DFT results

When the recoil ejection of Al from the surface of bare α-Al2O3(0001) (kick 25° from the outward normal at a random open azimuth to the Al atom, which has 3 Al-O bonds to the surface and is outermost, 1.37 nm² cell at 0 K, one trajectory after a recoil of 18.42 eV) is calculated with r²SCAN molecular dynamics, the peak pull-back force F_max(Al) is 6.97 eV/Å, the outward z-displacement of Al at max. force is 0.90 Å, the ejection angle from the surface normal as the Al clears the surface is 41 °, the E∥ of Al as it clears the surface is 1.33 eV, the slab kinetic energy as the Al atom clears the surface is 1.03 eV and the max. displacement in the slab as the Al gets clear is 0.29 Å.